First-principles data

With r²SCAN, we obtain for Pt_Hf in cubic HfN (space group Fm-3m, cubic) a Pt Bader charge of -0.17 e, an atomic magnetic moment of platinum of 0.0 μ_B, a relaxation volume of 6.3 Å^3, a minimum Pt-N distance of 2.06 Å and a minimum Pt-Hf distance of 2.57 Å.

With r2SCAN+rVV10, we obtain for one Pt atom on free-standing graphene with a divacancy whose 4 rim atoms are replaced by N (where it lands) a q_Bader(Pt) of 0.86 e, a Hirshfeld-partitioned spin magnetization on Pt of 0.00 μ_B, a net spin magnetization of 0 μ_B and a shortest Pt-N distance of 1.95 Å.

Calculations on a surface Pt atom (bonded to 9 Pt, and to Mo of the adsorbate; 0.1 Å above the adsorbate-free surface's top heavy atom; one of 2 alike) beside the adsorbed product of the step MoO2Cl* → MoO2* + Cl* (earlier: MoO2Cl2 dissociates at its bond to Cl) on clean (111) surface of platinum (coverage 0.94 per nm²) with r2SCAN on r2SCAN+rVV10 geometries (remark: the program warned about the relaxation's electronic state; the product may have lower forms) yield a net Bader charge of the platinum atom in the ground state of -0.26 e and a QTAIM charge of Pt in the presence of the core hole, including the hole's charge of -0.20 e.